Computed values

When a Si atom (bonded to 4 Si at 2.34 to 2.37 Å; 4.4 Å from the defect's centre; 2.4 Å into the Si from the interface) at P on Si's site with added H (charge 0; 3.2 Å into the Si from the interface) in a stack of SiO₂/Si(001) interface is calculated with PBEsol ΔSCF on HSE06 geometries (remark: atoms' shifts narrowly missed their lab check; one small model of the interface; the frozen core made Si's shifts 12% too large in test molecules), the core-level Si 2p binding-energy shift (relative to the mean line inside the Si without the defect) is -0.20 eV, the initial-state part of the Si 2p shift (relative to the mean line inside the Si without the defect) is -0.30 eV and the final-state (screening) part of the Si 2p shift (relative to the mean line inside the Si without the defect) is 0.10 eV.
When a Si atom (bonded to 3 O at 1.67 to 1.74 Å and 1 Hf at 2.82 Å; 1.3 Å from the defect's centre; 0.7 Å into the amorphous SiO2 from the interface) at an O vacancy (charge 0; 0.6 Å into the amorphous SiO2 from the interface) in a stack of monoclinic HfO₂(001) film on an amorphous SiO₂ substrate is calculated with r2SCAN ΔSCF on HSE06 geometries (remark: atoms' shifts narrowly missed their lab check; one small model of the interface; the frozen core made Si's shifts 12% too large in test molecules), the core-level Si 2p binding-energy shift (relative to the same atom without the defect) is -1.21 eV.
When a Si atom (bonded to 3 C at 1.87 to 1.88 Å and 1 Si at 2.17 Å; bonded to the added Si; 1.9 Å into the 4H-SiC from the interface) at Si on C's site (charge 0; 3.7 Å into the 4H-SiC from the interface) in a stack of SiO₂/4H-SiC(11-20) interface is calculated with HSE06 ΔSCF (remark: atoms' shifts narrowly missed their lab check; one small model of the interface; the frozen core made Si's shifts 12% too large in test molecules), the core-level Si 2p binding-energy shift (relative to the mean line inside the 4H-SiC without the defect) is -0.68 eV.
We ran HSE06 ΔSCF on a Si atom (bonded to 1 Cl at 2.07 Å, 2 Si at 2.36 to 2.43 Å and 1 Ge at 2.41 Å; bonded to the added Cl; 0.5 Å into the Si0.75Ge0.25 from the Si0.75Ge0.25/SiO2 interface at the channel's upper face) at a Si dangling bond (backed by two Si and one Ge) with added Cl (charge 0; 0.5 Å into the amorphous SiO2 from the Si0.75Ge0.25/SiO2 interface at the channel's upper face) in a stack of Si₀.₇₅Ge₀.₂₅(001) channel strained to Si with HfO₂/SiO₂ as gate dielectric (remark: atoms' shifts narrowly missed their lab check; one small model of the interface; the alloy is an ordered stand-in; the frozen core made Si's shifts 12% too large in test molecules) and found that its core-level Si 2p binding-energy shift (relative to the mean line inside the Si0.75Ge0.25 without the defect) is 0.97 eV.
We ran PBEsol ΔSCF on HSE06 geometries on a Si atom (bonded to 2 O at 1.64 to 1.65 Å, 1 N at 1.70 Å and 1 Si at 2.38 Å; 1.5 Å from the defect's centre; 0.4 Å into the amorphous SiO2 from the interface) at an O vacancy (charge -1; spin moment 1 μB; 0.4 Å into the amorphous SiO2 from the interface) in a stack of SiO₂/Si₃N₄ stack (remark: atoms' shifts narrowly missed their lab check; one small model of the interface; the mean of any spin-split line; the carrier is trapped on other atoms nearby; the frozen core made Si's shifts 12% too large in test molecules; includes this model's interface dipole) and found that its core-level Si 2p binding-energy shift (relative to the mean line inside the amorphous Si3N4 without the defect) is -0.76 eV.
When a Si atom (bonded to 3 O at 1.61 to 1.63 Å and 1 Si at 2.41 Å; 1.2 Å from the defect's centre; 4.6 Å into the amorphous SiO2 from the interface) at an O vacancy (charge 0; 4.3 Å into the amorphous SiO2 from the interface) in a stack of SiO₂/GaN(1-100) stack is calculated with PBEsol ΔSCF on HSE06 geometries (remark: atoms' shifts narrowly missed their lab check; one small model of the interface; the frozen core made Si's shifts 12% too large in test molecules), the core-level Si 2p binding-energy shift (relative to the same atom without the defect) is -0.68 eV, the initial-state part of the Si 2p shift (relative to the same atom without the defect) is -0.22 eV and the final-state (screening) part of the Si 2p shift (relative to the same atom without the defect) is -0.46 eV.
When a Si atom (bonded to 3 O at 1.58 to 1.62 Å and 1 F at 1.70 Å; bonded to the added F; 0.2 Å into the amorphous Al2O3 from the interface) at an O vacancy with added 2 F (charge 0; 0.2 Å into the amorphous Al2O3 from the interface) in a stack of bilayer of a-Al₂O₃ on top of a-SiO₂ is calculated with HSE06 ΔSCF (remark: atoms' shifts narrowly missed their lab check; one small model of the interface; the frozen core made Si's shifts 12% too large in test molecules; includes this model's interface dipole), the core-level Si 2p binding-energy shift (relative to the mean line inside the amorphous SiO2 without the defect) is 0.54 eV.
When a Si atom (bonded to 1 F at 1.58 Å and 3 O at 1.60 to 1.61 Å; bonded to the added F; 5.9 Å into the amorphous SiO2 from the interface) at an O dangling bond (backed by one Si) with F in place of the O (charge 0; 5.8 Å into the amorphous SiO2 from the interface) in a stack of SiO₂ on Si₀.₇₅Ge₀.₂₅(110) pseudomorphic to Si is calculated with PBEsol ΔSCF on HSE06 geometries (remark: atoms' shifts narrowly missed their lab check; one small model of the interface; the frozen core made Si's shifts 12% too large in test molecules), the core-level Si 2p binding-energy shift (relative to the same atom without the defect) is 0.48 eV, the initial-state part of the Si 2p shift (relative to the same atom without the defect) is 0.39 eV and the final-state (screening) part of the Si 2p shift (relative to the same atom without the defect) is 0.09 eV.
When a Si atom (bonded to 1 O at 1.63 Å, 2 N at 1.71 to 1.72 Å and 1 Si at 2.42 Å; 1.4 Å from the defect's centre; 1.0 Å into the amorphous Si4O5N2 from the interface) at an N vacancy (charge 0; spin moment 1 μB; 0.4 Å into the amorphous Si4O5N2 from the interface) in a stack of Si4O5N2 on Si(001) is calculated with PBEsol ΔSCF on HSE06 geometries (remark: atoms' shifts narrowly missed their lab check; one small model of the interface; the mean of any spin-split line; the frozen core made Si's shifts 12% too large in test molecules; includes this model's interface dipole), the core-level Si 2p binding-energy shift (relative to the mean line inside the Si without the defect) is 1.88 eV.